AM05 predicts that AuSnSb [F-43m] (remark: doubtful) has a density of states within about 0.4 eV of the Fermi level of 0.330 states/eV per atom.
optB88-vdW predicts that Pt2PdSn [P4/mmm] has a density of states within about 0.4 eV of the Fermi level of 0.350 states/eV per atom.
rev-vdW-DF2 gives Ta2MnVPt4 [Cmmm] a density of states within about 0.4 eV of the Fermi level of 0.752 states/eV per atom, a spin polarisation near the Fermi level of -0.56 % and a largest spin moment on one atom of 2.731 μB.
LDA gives BaSrLaHfO6 [Cm] a density of states within about 0.4 eV of the Fermi level of 0.936 states/eV per atom.